DFT results

Calculations on an O atom (neighbours Ga at 1.83 Å (which has 3 O), In at 2.06 Å (6 O), In at 2.13 Å (5 O); 2.73 Å from the defect) at an O vacancy holding two H (charge 0; as two H on metals; the missing O was bonded to 1 In, 1 Ga and 1 Zn; nearest metals Ga at 2.0 Å, Zn at 2.2 Å, In at 2.2 Å, Ga at 3.0 Å and Zn at 3.7 Å) in reduced-density amorphous InGaZnO4 (ρ = 4.75 g cm⁻³) with LAK ΔSCF on r2SCAN geometries (remark: not checked against measurements; a learned potential made the glass) yield a core-level O 1s binding-energy shift (relative to its element's mean in the defect-free film) of -0.39 eV.
Calculations on Mg2Ir5BeB2 (P4/mbm) (crystal structure from r2SCAN) with DFT-PBEsol yield a product ρλ of resistivity and mean free path (constant mean free path, along a) of 21.1 ×10⁻¹⁶ Ω m², a product ρλ of resistivity and mean free path (constant mean free path, along c) of 6.27 ×10⁻¹⁶ Ω m² and a product ρλ of resistivity and mean free path (constant mean free path, from the conductivity's mean over directions) of 11.8 ×10⁻¹⁶ Ω m².
With r2SCAN+rVV10, we obtain for monoclinic (P21/c) ZrO2 with Al on 12.5% of the cation sites and compensating vacancies on 3.12% of the O sites, with the dopants filling adjacent cation planes in turn, normal to the polar phase's a axis (Zr28Al4O62 supercell, cell shape and volume relaxed to zero stress) an effective coordination number of Al of 5.2, a mean bond length of Al of 1.909 Å, an effective coordination number of Zr of 6.5, a mean bond length of Zr of 2.133 Å, an effective coordination number of O of 3.3 and a mean bond length of O of 2.099 Å.
Calculations on F-atom loss on electron ionization of gaseous IrH2F (products: IrH2⁺ + F + 2 e⁻) with CCSD(T)//ωB97X-D3(BJ) (remark: not checked against measurements) yield a thermochemical threshold energy at 0 K of 12.79 eV.
With rev-vdW-DF2, we obtain for substrate-free 1L-SnO with one adsorbed F atom (remark: not checked against measurements) a formation energy when neutral (from F2 gas) of -2.14 eV.
With RPBE//r2SCAN+rVV10, we obtain for the reaction Hf* + 4 F* + 3 HCl(g) → Hf vacancy + HfFCl3(g) + 3 HF(g) at a top Hf atom (originally bonded to 6 F) on glassy HfOF2 (periodic surface cell, 1.39 nm² in area) (remark: r2SCAN+rVV10 missed its lab check on which materials etch; one site of one small amorphous model) an overall reaction energy per atom removed of 1.42 eV.
With transition-state theory on r2SCAN+rVV10, we obtain for the reaction MoCl5 → MoCl4* + Cl* at a full inhibitor layer of pivalic acid (bound by tBuCOOH → C5H9O* + O* + ½ H2; 2.6 per nm²) on pristine Mo(110) (10 Pa gas pressure, 1.54 nm² cell) (remark: not checked against measurements; from a constrained structure, not a true saddle; other bonds change too; the inhibitors move aside, over an unknown barrier; the top may be a constrained point on the way into the layer; with estimated vibrations) a log10 of the reverse rate constant in s⁻¹ (400 °C) of 3.2.
With hybrid DFT (HSE06), we obtain for a Si dangling bond (backed by three Si, a model of the Pb1 centre) near the interface of SiO2 on Si(001), model 4 (at a depth of 0.8 Å in the Si from interface 2) (remark: one site in one model; this method failed its lab check) an effective correlation energy U (charge 0) of 1.09 eV.
With DFT (r2SCAN), we obtain for an O atom (bonded to 3 In and 1 Zn at 1.98 to 2.26 Å) in amorphous mixed oxide of indium, gallium and zinc in the atomic proportions 2:2:1 (melt-quench model no. 2, without defects) (remark: such values missed their lab check; a learned potential made the glass) a quadrupole coupling C_Q of ¹⁷O of 2.87 MHz and a field-gradient asymmetry η of 0.88.
Calculations on [ZrCl2(OH)2(H2O)2](aq) (geometry: distorted octahedral, multiplicity: 1) with B3LYP-D4/C-PCM with no outer waters yield a O-H bond length of the most positive H of 0.972 Å, a zero-point energy of 193.7 kJ/mol and a coordination number of Zr of 6.
Calculations on a single Ru adatom on two layers of pseudomorphic Cu on Ru(0001) with transition-state theory on PBEsol (remark: not checked against measurements; the adatom is metastable, as it's lower once it enters or rearranges the surface; the added element's arrangement is assumed; the prefactor is assumed, and may be tenfold off) yield a rate per path of exchange with a surface atom (25 °C) of 4e+09 s⁻¹, a rate per path of exchange with a surface atom (100 °C) of 2.2e+10 s⁻¹, a rate per path of exchange with a surface atom (250 °C) of 1.6e+11 s⁻¹ and a rate per path of exchange with a surface atom (400 °C) of 5.4e+11 s⁻¹.
Calculations on AlH(CH3CH(CH3)O) adsorbed on Al-terminated γ-TiAl(110) with optB88-vdW//rev-vdW-DF2 (remark: the same calculation in rev-vdW-DF2 missed its lab check) yield a formation energy (against Al(s), CH4(g), H2O(g) and H2(g)) of -0.29 eV.
With HSE06 (partly with r2SCAN force constants) + T-matrix and Boltzmann transport, we obtain for a Zr atom occupying a Zn lattice site in zincite (ZnO) ([defect] = 1×10²⁰ cm⁻³, q = +2, ignoring scattering from mobile carriers) (remark: the same calculation in r2SCAN missed its lab check on dopants that give free carriers; the defect's scattering is probably a little low; the change in the bonds probably reaches beyond the atoms calculated; the longest shear waves are probably too slow) a mean phonon-defect scattering rate from the force-constant change alone (0.5 THz) of 0.48 ns⁻¹ and a mean phonon-defect scattering rate from the force-constant change alone (1 THz) of 5.6 ns⁻¹.
Calculations on a Zn atom (bonded to 4 O; 3.39 Å from the defect) at interstitial H (charge +1; as a hydroxyl; nearest metals Zn at 2.3 Å, Zn at 2.4 Å, Zn at 2.5 Å, Zn at 2.6 Å and In at 2.7 Å) in amorphous mixed oxide of indium, gallium and zinc in the atomic proportions 1:1:4 with DFT (r2SCAN) (remark: not checked against measurements; a learned potential made the glass; without the cell's charged background, about 0.2 eV higher per unit of positive charge; with the core hole its sign may differ) yield an initial-state Zn 1s binding-energy shift (relative to its element's mean in the defect-free film) of -0.20 eV and an initial-state Zn 1s binding-energy shift (relative to the same atom without the defect) of -0.02 eV.
With r2SCAN ΔSCF on r2SCAN+rVV10 geometries, we obtain for a C atom (in C6H15HfN2; bonded to 3 H and N; one of 2 alike) of the adsorbed product of the step O-Hf(NEtMe)3* → O-Hf(NEtMe)(NMeCHMe)* + HNEtMe (earlier: Hf(NEtMe)4 binds at O-H and loses NEtMe as HNEtMe) on hydroxylated monoclinic HfO2 (-111) facet with 2.3 terminal OH and 2.3 μ-OH groups per nm² (surface coverage 0.76 nm⁻²) (remark: its lab check passed, but had no case like this; the product may have lower forms) a core-level C 1s binding energy (from the vacuum level of the adsorbate-free surface, calibrated to one measured line) of 290.55 eV.
With DFT (r2SCAN), we obtain for an excess oxygen atom in a-Ti35Al15N50 (in one cell, at the highest saddle of the easiest endless path, with nearby atoms Ti 1.86, Ti 1.95, N 2.51 Å away, without zero-point energy) (remark: not checked against measurements; the glass itself settled at a saddle, which makes this unsure; for H in metallic glasses such barriers are mostly above the measured ones; a learned potential made the glass) an activation energy of permeation (per atom, from triplet O2 gas) of -2.02 eV and an activation energy of diffusion of 3.59 eV.
Calculations on SiH2I2* → SiH2I* + I* on the Si-terminated CoSi2(111) surface with rev-vdW-DF2 yield a Si-I distance in the transition state (breaking bond) of 2.67 Å, a magnitude of the transition state's imaginary frequency (rigid slab) of 138 cm-1, a net Bader charge on the adsorbate in the transition state of 0.06 e and a zero-point correction to the forward barrier of -0.03 eV.
Calculations on gaseous GaF2Br⁺ (doublet, cation of: bromodifluorogallium) with ωB97X-D3(BJ) yield a Hirshfeld charge on the Ga atom of 0.91 e, a Hirshfeld charge on each F atom of -0.20 e, a Hirshfeld charge on the Br atom of 0.50 e, a Hirshfeld spin population on the Ga atom of 0.02, a Hirshfeld spin population on each F atom of 0.00 and a Hirshfeld spin population on the Br atom of 0.97.
With harmonic transition-state theory on rev-vdW-DF2, we obtain for the elementary step ScI2* + H* → ScI* + HI* on Al/Sc-terminated Al3Sc(111) (remark: this method missed its lab check on barriers; no saddle, and the path may rise further) a log10 of the forward rate constant in s⁻¹ (200 °C, per site at unit coverages) of -13.8, a log10 of the forward rate constant in s⁻¹ (300 °C, per site at unit coverages) of -8.8 and a log10 of the forward rate constant in s⁻¹ (400 °C, per site at unit coverages) of -5.3.
With ωB97X-D3(BJ), we obtain for the reaction of Si(CH3)4 with SiH4 to form CH3Si(CH3)2SiH3 and CH4 in the gas phase a Si-C distance (reacting bond in the first reactant) of 1.88 Å, a Si-C Mayer bond order (reacting bond in the first reactant) of 1.12, a Hirshfeld charge on the Si in the first reactant of 0.39 e, a H-Si distance (reacting bond in the second reactant) of 1.48 Å and a H-Si Mayer bond order (reacting bond in the second reactant) of 0.96.
Calculations on gaseous AlCl2(NH2)⁻ (doublet, anion of: amidodichloroaluminium) with ωB97X-D3(BJ) yield a Hirshfeld charge on the Al atom of 0.11 e, a least positive Hirshfeld charge on one Cl atom of -0.40 e, a most positive Hirshfeld charge on one Cl atom of -0.38 e, a Hirshfeld charge on the amido ligand of -0.33 e, a Hirshfeld spin population on the Al atom of 0.77 and a lowest Hirshfeld spin population on one Cl atom of 0.07.
With r2SCAN with HSE06 band edges, we obtain for a Rh atom occupying a Ge lattice site in ordered Ge0.25Si0.75 (P-4m2) (ordered alloy, chemical potentials referenced to the elemental phases) (remark: not checked against measurements) a formation energy with Fermi level in mid gap of 0.42 eV and a most stable charge with Fermi level in mid gap of 1 e.
With DFT (r2SCAN), we obtain for ZnO (P63mc) with Nb on 2.08% of the Zn sites (8.8×10²⁰ cm⁻³) (periodic array of neutral dopants, at the undoped r2SCAN lattice, site symmetry m) (remark: not checked against measurements; another form is close in energy, and other methods may prefer it) a mean linear lattice strain if the cell were freed of 0.345 %, a lattice strain along c if the cell were freed of 0.060 %, a lattice strain perpendicular to c if the cell were freed of 0.487 %, a linear lattice strain per dopant density of 3.91 Å³ and a theoretical change in the band gap from the dopants' lattice strain alone of -0.010 eV.
With ωB97M-V//PBE0-D3(BJ), we obtain for the gas-phase reaction GaCl3(py) → GaCl3 + pyridine (py: pyridine) (remark: this method missed its lab check) a bond dissociation enthalpy at 298 K of 143.2 kJ/mol, a Gibbs energy of reaction at 298 K and 1 bar of 98 kJ/mol, a Gibbs energy of reaction at 500 K and 1 bar of 65 kJ/mol and a Gibbs energy of reaction at 700 K and 1 bar of 33 kJ/mol.
With CCSD(T)//ωB97X-D3(BJ), we obtain for dissociative electron capture by Ru(OH)3 in the gas phase giving Ru(OH)2 + OH⁻ (remark: not checked against measurements) a thermochemical threshold energy at 0 K of 1.24 eV.
Calculations on nitrogen incorporated in place of oxygen in an amorphous oxide of In, Ga and Zn in the atomic ratio 2:1:3 (oxygen position formerly bound to one gallium (1.87 Å) and three zinc atoms (1.97, 2.02, 2.20 Å)) with hybrid DFT (HSE06) (remark: a learned potential made the glass; not checked against measurements, and a related check on crystals missed; a single hole may be bound too weakly; one site in one model) yield a transition level below conduction band (+1/0) of 0.74 eV, a transition level below conduction band (0/-1) of 0.78 eV, a transition level above valence band (+1/0) of 1.49 eV and a transition level above valence band (0/-1) of 1.45 eV.
Calculations on the post-reaction complex of the silylation Rh(CH2CHCH2)(CO)2 + SiH4 → Rh(SiH3)(CO)2 + CH3CHCH2 in the gas phase (spin singlet) with r2SCAN-D4//ωB97X-D3(BJ) (remark: not checked against measurements) yield an enthalpy at 298 K relative to the separated reactants of -45.6 kJ/mol.
With DD-RSH-CAM, we obtain for a Mn atom occupying a Si lattice site in zinc-blende Ge0.5Si0.5 (F-43m) (remark: this charge state isn't settled) a distance from the Mn atom to its nearest neighbour, Ge (charge -2) of 2.45 Å and a displacement of the Mn atom from the lattice site (charge -2) of 0.12 Å.
With PBEsol + a Boltzmann-Landauer line model, we obtain for a polycrystalline C54 TiSi2 interconnect line with no liner (trench AR 2, 295 K, non-specular walls, grains one line-width long) (remark: not checked against measurements; some of the line model's inputs missed their lab checks) a resistance per length (8 nm wide trench) of 3740 Ω/μm, a resistance per length (10 nm wide trench) of 2020 Ω/μm, a resistance per length (15 nm wide trench) of 675 Ω/μm, a resistance per length (20 nm wide trench) of 317 Ω/μm and a resistance per length (50 nm wide trench) of 32.8 Ω/μm.
With r2SCAN-D4//ωB97X-D3(BJ), we obtain for the Cl-loss channel forming CBrI⁻ in DEA to gaseous CClBrI (remark: not checked against measurements) a thermochemical threshold energy at 0 K of 0.92 eV.
With r2SCAN-D4//ωB97X-D3(BJ), we obtain for the I-loss channel forming SiHFI⁻ in DEA to gaseous SiHFI2 (remark: not checked against measurements) a thermochemical threshold energy at 0 K of 0.89 eV.
Calculations on the etch step (*Si)2(*SiH)Si(OH) + H2O(g) + NH3(g) → (*Si)2Si(OH)2 + *SiH2 + NH3(g) (H2O breaking the Si-Si dimer bond, with NH3 as the proton's relay) on Si(100)-(2×1), with one H on each dimer atom (1.18 nm² cell) with ωB97M-V//r2SCAN+rVV10 (remark: r2SCAN+rVV10 missed its lab check on barriers; a higher saddle may lie on the way; a lower path may exist; the saddle covers only part of the step) yield an activation barrier (from the adsorbed state) of 0.88 eV, a transition-state energy (relative to the separated reactants) of 0.02 eV and a reverse barrier (from the adsorbed products) of 1.79 eV.